Calculated properties

Calculations on Ni2Pd4Cu3In3 (space group P3m1) with DFT-PBEsol yield a DOS near E<sub>F</sub> (about ±0.4 eV) of 0.556 states/eV per atom.
Calculations on Sn<sub>2</sub>NbTe<sub>3</sub>SSe<sub>2</sub> (space group Cm) with HSE06+D3(BJ) yield a DOS near E<sub>F</sub> (about ±0.2 eV) of 0.140 states/eV per atom.
Calculations on Cu<sub>2</sub>Ba<sub>3</sub>P<sub>4</sub> (space group C2/m) (with the lattice vectors of Ba<sub>3</sub>Ag<sub>2</sub>P<sub>4</sub>) with DFT-PBEsol yield an avg. NN distance r<sub>NN</sub> of 2.606 Å and an average Cu-site bond length (3 nearest neighbors) of 2.366 Å.
With PET-OMat-S (machine-learned potential), we obtain for Ti2Al3Pt3 (space group R-3m) a stiffness matrix element C44 of 61.82 GPa, a ν (Hill average) of 0.289, a speed of sound (longitudinal, polycrystalline) of 4.957 km/s, a v<sub>t</sub> (polycrystal) of 2.698 km/s and a Debye temperature from elastic constants of 359.6 K.